Simulation summary

r2SCAN on r2SCAN+rVV10 geometries run on slab model of the orthorhombic Pca21 HfO2 (001) surface (free-standing, 6 cation layers), polar axis c, with 1 × (O replaced by N on the positive face and H⁺ added on the negative face) per 26 Å² cell (remark: not checked against measurements; sensitive to the arrangement of H) finished: vacuum level on the side the polarization points toward minus that on the opposite side = 0.55 eV
r2SCAN+rVV10 run on slab model of the orthorhombic Pca21 Hf0.5Zr0.5O2 (111) surface (free-standing, 5 cation layers), polar axis c, Hf and Zr in alternate planes, bare (remark: not checked against measurements; the k-mesh can miss a band edge) finished: surface ionization energy at the positive end of the polarization = 5.31 eV, ionization energy of the negative polar surface = 7.21 eV, E_vac − E_CBM at the positive polar face = 2.50 eV, EA (negative polar face) = 4.40 eV, computed E_gap (counting any surface states) = 2.81 eV
LAK on r2SCAN geometries run on amorphous indium gallium zinc oxide with an atomic ratio of In:Ga:Zn = 10:1:1, O atom (bonded to 3 In at 2.08 to 2.17 Å) (the higher in coupling of 2 such), defect-free, quenched sample 4 (remark: such values missed their lab check; a learned potential made the glass) finished: ¹⁷O QCC (C_Q) = 4.87 MHz
ωB97M-V//r2SCAN+rVV10 run on a-SiO2 slab with 4.1 surface OH per nm², (cyclopentadienyl)tris(dimethylamido)hafnium adsorbed on a full inhibitor layer of pivalic acid (bound by tBuCOOH + OH* → C5H9O2* + H2O; 2.8 per nm²), 1.45 nm² cell (remark: not checked against measurements; one patch of a glass that a learned potential made; the slab has a lower form) finished: energy of molecular adsorption, with negative values meaning bound = -1.07 eV
PBEsol on r2SCAN geometries run on Ti5Si3 (space group P63/mcm), interstitial Pt (remark: not checked against measurements; a lower electronic state may exist) finished: solution energy of Pt relative to bulk Pt = 0.24 eV
r2SCAN-D4//ωB97X-D3(BJ) run on gas-phase dissociative electron attachment e⁻ + SiMeI → SiI + CH3⁻ (remark: not checked against measurements) finished: thermochemical onset at 0 K = 2.90 eV
ωB97M-V/SMD//B3LYP-D4 run on formation of Ta(O)(OH)2(NH2) and Ta(O)(OH)3 from NH3 and Ta(O)(OH)2(OTa(O)(OH)2) in an aqueous medium, undissociated molecules at 1 mol/L in pure water, no explicit solvent (remark: checked against only a few measurements) finished: G(products) − G(reactants) at 25 °C = 62.9 kJ mol⁻¹, electronic reaction energy = 65.6 kJ mol⁻¹
r2SCAN run on Sn-doped InP (F-43m, 6.1×10²⁰ cm⁻³, 3.12% of In sites substituted), periodic array of neutral dopants, at the undoped r2SCAN+rVV10 lattice, no spin-orbit coupling (remark: the same calculation in HSE06 missed its lab check) finished: computed shift in band-gap energy when the undoped host is given as many electrons, balanced by a uniform positive background charge = -0.010 eV
r2SCAN-D4//ωB97X-D3(BJ) run on gas-phase electron-impact dissociative ionization OsOCl + e⁻ → O⁺ + OsCl + 2e⁻ (remark: not checked against measurements) finished: thermochemical onset at 0 K = 19.99 eV
r2SCAN run on Bi at the coincidence interface of Cu(111) with β-Si3N4(0001), one solute atom per 0.50 nm², matched at 9:1 surface cells, rotated by 0°, Si3N4 strained by -0.3% and -0.3% (remark: this method missed its lab check; an idealized interface, with no sites tried inside the Si3N4; the conductor would break within itself first; the fracture surfaces are metastable) finished: Δ(2γ_int) per solute atom in the Rice-Wang model, solute on the Cu fracture surface (negative = embrittling) = -2.18 eV, change in work of separation per area for cleavage that leaves the solute on copper = -0.70 J/m2
unimolecular rate theory on ωB97M-V//PBE0-D3(BJ) run on gaseous AlH(N(CH3)2)2, 10 Pa in 100 Pa of N2 (remark: this method missed its lab check on main-group rates) finished: log10 of the total unimolecular decomposition rate constant in s⁻¹ at 100 °C, one-step channels = -12.0, log10 of the total unimolecular decomposition rate constant in s⁻¹ at 200 °C, one-step channels = -6.6, log10 of the total unimolecular decomposition rate constant in s⁻¹ at 300 °C, one-step channels = -3.1, log10 of the total unimolecular decomposition rate constant in s⁻¹ at 400 °C, one-step channels = -0.7, decomposition temperature at a total one-step unimolecular rate of 0.01 s⁻¹ = 340 °C
r2SCAN run on oxygen vacancy (V_O) in amorphous indium gallium zinc oxide with In:Ga:Zn = 1:1:4, 156-atom sample no. 3 (remark: a learned potential made the glass; not checked against measurements; the RPA puts such levels lower in energy) finished: trap depth below EC of the (+2/0) level, with the energetically preferred site taken for each charge = -0.20 eV
ωB97M-V//r2SCAN+rVV10 run on amorphous AlOF, ligand transfer F* + Si(CH3)4 → CH3* + SiF(CH3)3, which hands CH3 to a top Al atom (originally bonded to 4 F and 2 O), 1.39 nm² cell (remark: not checked against measurements; one site of one small amorphous model; the starting site has a lower form) finished: E_ads before reaction (negative = bound) = -0.62 eV, reaction energy before product desorption, relative to the separated reactants = 0.31 eV
optB88-vdW//rev-vdW-DF2 run on the reaction CH3CCHCCH2* → CH3CCHCCH* + H* on Co/Si-terminated CoSi(100) (remark: not checked against measurements) finished: reaction energy with each species adsorbed separately = -0.06 eV
r2SCAN+rVV10 run on a-HfSiO4, reaction Hf-O + H2O → Hf-OH + H-O of one molecule with one Hf-O bond, at one 2.01 Å bond picked for a low transition state, with the attacked Hf bonded to 6 O, and the leaving O to 1 Si and 1 Hf at an angle of 103° to the bond, at the transition state (remark: a learned potential made the glass; other bonds change too; the attacked bond doesn't fully break) finished: Bader charge on Hf at the site of attack = 2.59 e, net Bader charge on the departing O = -1.46 e, Bader charge on the O atom of the molecule = -1.32 e, transferred-H Bader charge = 0.65 e
B2GP-PLYP-D3(BJ)//ωB97X-D3(BJ) run on gas-phase ion-pair formation e⁻ + AcOMe → OAc⁻ + CH3⁺ + e⁻, parent molecule: methyl acetate (remark: not checked against measurements) finished: thermochemical onset at 0 K = 10.22 eV
ωB97X-D3(BJ) run on saddle point for the gas-phase AlH(CH3)2 + Si2Cl6 → AlH(SiCl3)(CH3) + SiCl3CH3 silylation reaction, singlet path finished: length of the developing silicon–carbon bond = 2.15 Å, Mayer bond order of the developing silicon–carbon bond = 0.62
LC-ωPBE-D3(BJ)/SMD//B3LYP-D4 with no outer waters run on the aqueous conversion of [TaO(C2H4NO2)(OH)3]⁻ (distorted octahedral, singlet, ligand bound by 1 amine N and 1 carboxyl O) to [TaO(C2H5NO2)(OH)4]⁻ (octahedral, singlet, ligand bound by 1 carboxyl O, protonated at amine N), balanced by liquid water; ligand, in any protonation state: glycinate (remark: not checked against measurements) finished: ΔG° at 25 °C = 31.0 kJ mol⁻¹
rev-vdW-DF2 run on NH3 adsorbed on Ir(111), 1.03 nm² cell finished: work function of the adsorbate-covered surface at 3.9 per nm² = 2.85 eV, average Bader charge per adsorbate at a coverage of 3.9 nm⁻² = 0.14 e, work function of the adsorbate-covered surface at 4.8 per nm² = 2.62 eV, average Bader charge per adsorbate at a coverage of 4.8 nm⁻² = 0.10 e, work function of the adsorbate-covered surface at 5.8 per nm² = 2.46 eV, average Bader charge per adsorbate at a coverage of 5.8 nm⁻² = 0.07 e
r2SCAN+rVV10 run on (110) face of tungsten with a half monolayer of atomic oxygen adsorbed in threefold hollow positions (2×1 periodicity), reaction BuSH → SBu* + H* (by S-H scission, on the surface's metal atoms; BuSH = butanethiol), 1.13 nm² cell finished: partial charge of the reacting W atom at the transition state from Bader analysis = 0.47 e, partial charge of the reacting S atom at the transition state from Bader analysis = -0.21 e, partial charge of the reacting H atom at the transition state from Bader analysis = 0.03 e
harmonic transition-state theory on r2SCAN+rVV10//rev-vdW-DF2 run on decomposition of CH3C(C)C(C)CH3* into 2 CH3CC* over the Ru/Si-terminated (110) surface of RuSi in the CsCl structure (remark: the same calculation in rev-vdW-DF2 missed its lab check on barriers) finished: lg(k_fwd/s⁻¹) at 200 °C = -6.2, lg(k_fwd/s⁻¹) at 300 °C = -2.6, lg(k_fwd/s⁻¹) at 400 °C = 0.0, log₁₀(k_−1/s⁻¹), reverse step, per site with θ = 1 for each reacting adsorbate, T = 300 °C = 3.3
ωB97X-D3(BJ) run on gaseous MgMe, name: methylmagnesium finished: Hirshfeld charge of the magnesium atom = 0.32 e, methyl ligand Hirshfeld charge q(Me) = -0.32 e, spin population (Hirshfeld) of the magnesium atom = 0.83, spin population on the CH₃ ligand from Hirshfeld analysis = 0.16
ωB97M(2)//PBE0-D3(BJ) run on gas-phase reaction GaMe2(NHiPr) → GaHMe2 + HN=CMe2 (remark: not checked against measurements) finished: one-step enthalpy of the transition state relative to the reactants at 298 K = 140.8 kJ mol⁻¹
binary-encounter-Bethe (BEB) theory on Hartree-Fock orbitals with an ωB97M-V threshold run on gaseous AlH2(iPr), name: dihydrido(isopropyl)aluminium (remark: not checked against measurements) finished: peak electron-impact total ionization cross section (TICS) = 12.3 Å², electron kinetic energy at the ionisation cross-section peak (E_peak) = 67 eV
r2SCAN+rVV10 run on hydroxylated α-Al2O3(0001), with 15.3 bridging OH per nm², band of the C-C stretch of CH bonded to two C and Hf (mixed with the C-C stretch of CH bonded to two C; bend of CH bonded to two C and Hf; the 3rd highest in wavenumber of 4 such; one mode per cell) at the reacting site after the step O-H* + Hf(MeCp)2Me(OMe) → O-Hf(MeCp)2(OMe)* + CH4, 1.4 nm² cell (remark: the product may have lower forms) finished: ⟨d⟩ of the stretching bonds = 1.446 Å, axial component of the bond's Cartesian interatomic force constant = 22.8 eV/Å², portion of the band attributable to the stated motion = 28 %
r2SCAN+rVV10 run on halite-structured Al0.67Sc0.33N with a cation-site Mg occupancy of 18.8% and compensating nitrogen vacancies making up 6.25% of the N sublattice, stress-free, one quasi-random Al23Sc16Mg9N45 cell (remark: this method missed its lab check) finished: total energy difference with respect to the wurtzite phase = -64.9 meV per formula unit
r2SCAN run on amorphous indium gallium zinc oxide with an atomic ratio of In:Ga:Zn = 5:1:3, Ga atom (bonded to 4 O; 2.76 Å from the defect) at interstitial H (charge +1; as a hydroxyl; nearest metals Zn at 2.4 Å, In at 2.7 Å, Ga at 2.8 Å, In at 2.8 Å and Zn at 3.0 Å) (remark: such values missed their lab check; a learned potential made the glass) finished: ⁷¹Ga C_Q = 12.1 MHz, quadrupolar asymmetry parameter ηQ = 0.22
HSE06-D3(BJ)//r2SCAN+rVV10 run on amorphous Si3N4 surface with 4.3 NH2 nm⁻² and 4.3 NH nm⁻², reaction N-H* + Ru(dmbd)(CO)3 → N-Ru(CO)3(dmbd·H)* (Ru(dmbd)(CO)3 = tricarbonyl(2,3-dimethylbutadiene)ruthenium), 1.16 nm² cell (remark: r2SCAN+rVV10 missed its lab check on barriers; a lower path may exist; its edge-sharing tetrahedra may be unusually reactive; one patch of a glass that a learned potential made; the slab has a lower form) finished: reaction barrier from the adsorbed state = 1.95 eV, transition-state energy referenced to the reactants at infinite separation = 1.07 eV
LDA on r2SCAN+rVV10 geometries run on MFM capacitor at 0 V (ferroelectric: tetragonal P4mm PbTiO3 (001), both electrodes: Pt (001)), 17 cation planes thick, ending in PbO, fcc Pt strained to fit the film, abrupt single-domain model, with Ca in place of all the outermost cations at its top interface (remark: not checked against measurements; carriers spilled into the film in r2SCAN+rVV10, so barriers and fields reflect a pinned band edge, not the interface) finished: interface-averaged electron Schottky barrier in the up-polarized state minus that in the down-polarized state = -0.75 eV
rev-vdW-DF2 run on pristine Cu2O(111), ordered monolayer of the carboxylic acid C5H10O2 (R-COOH → RCOO* + H*, R = butyl, H* on a surface anion) (remark: not checked against measurements; a non-stoichiometric surface may be more stable; a small difference, which magnifies errors; at one density or more, not every molecule is bonded to the surface; at one density or more, protons moved, so the layer isn't quite the equation's product; at one density or more, includes a rearrangement of the surface) finished: incremental reaction energy per added molecule (3.23 → 4.84 nm⁻², negative if exothermic) = -1.0 eV
r2SCAN+rVV10 run on tetragonal P42/nmc ZrO2 with Pr substituting 6.25% of the cation sites and charge-compensating vacancies on 1.56% of the O sites, stress-free, one quasi-random Zr30Pr2O63 cell finished: average AIM (Bader) charge of Pr = 2.22 e, average AIM (Bader) charge of Zr = 2.69 e, average AIM (Bader) charge of O = -1.35 e
r2SCAN+rVV10 run on Pd6 cluster on Cu(100), unreacted with the surface (remark: this method missed its lab check; a larger cell may hold a lower, longer shape) finished: energy of the heaped or upright form less the flat-lying form = 1.14 eV